DFT results

Calculations on C15 GdFe2 with r²SCAN+D3 yield a lattice constant a of 7.338 Å. Experiment gives it a = 7.43 Å (MgCu2 type, powder, X-ray diffraction). With r²SCAN+D4, we obtain for ZnBr2 (space group I41/acd) a lattice constant a of 11.386 Å and a lattice constant c of 21.786 Å. Measurements on it find a = 11.434, c = 21.8 Å. Calculations on potassium metasilicate (space group P2_1/c, monoclinic) with B3LYP (remark: it relaxed far from the starting structure) yield a lattice constant a of 6.305 Å, a lattice constant b of 13.374 Å, a lattice constant c of 15.941 Å and a cell angle β of 108.51 degrees. With DFT-PBE, we obtain for perovskite KMgF3 (space group Pm-3m) a lattice constant a of 4.054 Å. When KMgF3 (Pm-3m) is measured, a = 3.989 Å (cubic perovskite).